antifluorite Rb2S (#225), +1.5% strain applied along the [001] axis; GGA-PBEsol (remark: doubtful); directionally averaged hole effective mass (harmonic mean) 2.462 m0